Simulation summary

SnGeSeTe (Cm), (010) surface, 10.4 Å film | HSE06 | EA: 3.93 eV
4H-SnS2 (P63mc), nanosheet, 1 layer | HSE06@PBE | EA: 4.95 eV [measured: SnS2 (P-3m1): electron affinity 4.2 eV]
rhombohedral MoS2, nanosheet, 5 layers | PBE+D2 (remark: doubtful) | EA: 4.20 eV [measured: MoS2 (P63/mmc): electron affinity 4 eV]
Ba2LaNbO6 (C2/m), (010)-oriented surface, 6.1 Å film | PBEsol | EA: 2.26 eV
Na3Ag2F5 (Immm), (010)-oriented surface, 4.9 Å film | PBE | EA: 3.53 eV
InGa4P5 (R3m), (11-20)-oriented surface, 3.9 Å film | LDA | EA: 3.80 eV
Tl3Br2I (P-6m2), (11-20) surface, 9.1 Å film | WC | EA: 2.85 eV
CuInSTe (R3m), (11-20)-oriented surface, 8.4 Å film | vdW-DF-cx | EA: 4.75 eV